Computed values

Compound, Space group, System, Theory, Remark, Result, expt.
YFe2Ga, Pmma, -, "PBEsol+DMFT at 600 K with a fixed double counting, paramagnetic", -, paramagnet's gap by DMFT 0.0 eV; largest instantaneous local moment along one axis by DMFT 2.27 μB; lasting local moment by DMFT 1.65 μB, -
α-Cu₃V₂O₈, -, -, "r²SCAN+DMFT at 600 K, paramagnetic", -, largest instantaneous local moment along one axis by DMFT 0.94 μB; paramagnet's largest lasting local moment along one axis by DMFT 0.80 μB, -
LaCu₄Si₃, #123, -, r2SCAN, -, bulk modulus 117 GPa, -
PrSn₂, #65, -, r²SCAN+rVV10, -, formation energy -0.73 eV/atom, -
ZrCuSn, Pnma, (210) surface, r2SCAN, -, surface energy 1.48 J/m2, -
Zr₂Ga, #140, -, r2SCAN, -, density 6.86 g/cm³; energy above competing phases -13 meV/atom; cohesive energy 5.26 eV/atom; states at Fermi level 0.84 per eV per atom, -
NaCaYCdF₈, #119, -, r2SCAN, -, density 4.38 g/cm³; energy above competing phases 16 meV/atom; cohesive energy 4.96 eV/atom, -
MgInAlS₄, #82, -, AFQMC on cohesion (with the RPA's size correction), -, cohesive energy by AFQMC 4.075 eV per atom; share of the cohesive energy that comes from correlation 34 %, -
V₃GeC₂, #194, -, r2SCAN, -, largest atomic moment 0.40 μB; magnetisation 0.00 T; size of the spin polarisation at Fermi level 0.00 %; lead of parallel spins over the best other order -5 meV per magnetic atom, -
MnP-type NiSi, Pnma, -, r2SCAN, -, density 6.06 g/cm³; energy above competing phases -28 meV/atom; cohesive energy 5.14 eV/atom; states at Fermi level 0.25 per eV per atom, density = 5.86 g/cm³ (B31 (MnP type))
Tl₂WCl₆, #139, -, r2SCAN, -, shear modulus 8 GPa; Young's modulus 22 GPa, -
α-Sn₂P₂O₇, #14, -, r2SCAN, -, mean voltage with Li down to 1.5 V 2.59 V; capacity for Li down to 1.5 V 342 mAh/g; change of volume with Li down to 1.5 V 23 %; share of the capacity that fully reducing Sn could supply 76 %, -
rock-salt BaO, Fm-3m, -, HSE06, -, computed least direct gap 3.27 eV, "smallest direct gap = 3.98 eV (NaCl type, single crystal, 2 K, direct gap at X point)"
Ni2In-type MnNiGe, -, -, r2SCAN, -, "lead of the lowest order, collinear or not, over parallel spins 17 meV per magnetic atom", -
orthorhombic YNiO₃ perovskite, -, -, r2SCAN, -, magnetic moment 0.20 μB/atom, -
AgMnAs₂O₇, #5, -, r²SCAN+U, the magnetic order is undecided, largest atomic moment 3.48 μB; magnetisation 0.00 T; lead of parallel spins over the best other order -1 meV per magnetic atom, -
Li₂ZrN₂, #164, -, HSE06, -, computed band gap 2.77 eV, -
SrV₂O₅, #59, -, the RPA on the spins' coupling (on r²SCAN+U's orbitals), -, lead of parallel spins by the RPA -16 meV per magnetic atom; coupling across one anion by the RPA -15.8 meV, -
Cs₂RuO₄, #62, -, HSE06, -, computed least direct gap 2.70 eV, -
CaCuP, #194, -, r2SCAN, -, formation energy -1.00 eV/atom, -
Na₂CaO₂, #164, -, AFQMC on cohesion (with the RPA's size correction), -, cohesive energy by AFQMC 3.939 eV per atom; share of the cohesive energy that comes from correlation 39 %, -
NaAu₃O₄, #12, -, HSE06, -, computed least direct gap 1.62 eV; computed band gap with spin-orbit coupling 0.94 eV, -
KBaBr₃, #148, -, r2SCAN, -, density 3.23 g/cm³; energy above competing phases 54 meV/atom; cohesive energy 3.64 eV/atom, -
SrGeSe₂, #9, -, r²SCAN+rVV10, -, magnetic moment 0.00 μB/atom, -